DFT results

* hexagonal NbSe2 (space group P-6m2, No. 187): rev-vdW-DF2 DOS within ~0.4 eV of EF 0.754 states/eV per atom
* orthorhombic MgNiIn (space group Pnma, No. 62): rev-vdW-DF2 DOS within ~0.4 eV of EF 0.489 states/eV per atom
* L12 TiIr3 (space group Pm-3m), Cd substituting for Ir, 1 in 24: optB88-vdW DOS within ~0.4 eV of EF 0.705 states/eV per atom
* orthorhombic Ca2Rh4GaSn3 (space group C222, No. 21), Bi_Sn (4-fold site), on 1 of 9 sublattice sites: HSE06 DOS within ~0.4 eV of EF 0.380 states/eV per atom
* hexagonal GaTe (space group P63/mmc), Co substituting for Ga, 1 in 16: rVV10 DOS within ~0.4 eV of EF 0.147 states/eV per atom, electron spin polarization in an energy window around EF -3.09 %, net spin magnetic moment per cell 2.003 Bohr magnetons, max. atomic spin moment ms 1.670 Bohr magnetons
* SrPdAg4 (space group P-6m2), neutral Sr vacancy, 36-atom cell: HSE06 DOS within ~0.4 eV of EF 0.229 states/eV per atom
* HfTi7N8 (space group C2/m), Mo substituting for Ti (site 4 of 4), 1 in 21: r2SCAN DOS within ~0.4 eV of EF 0.408 states/eV per atom
* Hf6PtIn2 (space group P-62m): r²SCAN+D3(BJ)-ATM+SOC DOS within ~0.4 eV of EF 0.835 states/eV per atom
* L21 MnCo2Si, Ta_Co, on 1 of 16 sublattice sites: r2SCAN DOS within ~0.4 eV of EF 0.406 states/eV per atom, net spin magnetic moment per cell 37.24 Bohr magnetons, max. atomic spin moment ms 3.196 Bohr magnetons
* hexagonal Ag2V3S6Te (space group P-62m, No. 189), N_S (4-fold site), 5.56% N doping: r2SCAN DOS within ~0.4 eV of EF 0.406 states/eV per atom
* rhombohedral Ti4NbCN4 (space group R-3m, No. 166), P_N (next to 6 Ti), 25% P doping: HSE06 DOS within ~0.4 eV of EF 0.315 states/eV per atom
* orthorhombic MgZrRh (space group Pnma, No. 62), Ir_Rh, on 1 of 8 sublattice sites: r²SCAN+rVV10 DOS within ~0.4 eV of EF 0.565 states/eV per atom
* tetragonal Ir4InSe8 (space group I-4m2, No. 119), neutral In_Se (3-fold site), 26-atom supercell: r²SCAN-L DOS within ~0.4 eV of EF 0.235 states/eV per atom
* tetragonal Mg2IrSi2 (space group P4/mbm, No. 127), neutral Si_Mg, 40-atom supercell: OFR2 DOS within ~0.4 eV of EF 0.195 states/eV per atom
* tetragonal LaYBC2 (space group I4mm, No. 107): PBEsol DOS within ~0.4 eV of EF 0.293 states/eV per atom
* CaLaCo4 (space group F-43m): r²SCAN+rVV10 DOS within ~0.4 eV of EF 0.994 states/eV per atom, electron spin polarization in an energy window around EF -68.81 %, max. atomic spin moment ms 1.557 Bohr magnetons